DFT results

| Crystal | System | Method | Remark | d_avg of the bonds involved in the stretching mode [angstrom] |
|---|---|---|---|---|
| Si(110) slab with H atoms on the remaining surface sites | band of the Si-H stretch of SiH bonded to three Si (one mode per cell) at the reacting site after the step GeH4(g) → GeH3* + H* (at two bonded surface atoms (bare Si and bare Si)), 1.3 nm² supercell | DFT-PBEsol | the product may have lower forms | 1.509 |
| α-cristobalite SiO2(101) with 4.9 single silanols per nm² | band of the symmetric Si-O stretch of O bonded to two Si (mixed with the skeletal bend at Si bonded to C and three O; motion of the slab's own bonds; one mode per cell) at the reacting site after the step O-H* + Si(nPr)(OMe)3 → O-Si(nPr)(OMe)2* + MeOH, 1.6 nm² cell | DFT-PBEsol | the product may have lower forms | 1.625 |